At the DFT (r2SCAN) level, a defect pair of a Sr dopant on a Hf site and the O vacancy in baddeleyite-type hafnium(IV) oxide (charge 0, on the O site with 3 Hf at 2.04 to 2.14 Å, atom: Hf with 6 O at 2.02 to 2.15 Å, 2.3 Å from the defect) shows a Hf Bader charge q (ground state) of 2.59 e and a Bader charge difference Δq of Hf (defective minus pristine crystal) of -0.06 e.